First-principles data

r2SCAN+U gives CrAg2O2 (P-3m1) a density of electronic states at εF of 0.31 per eV per atom.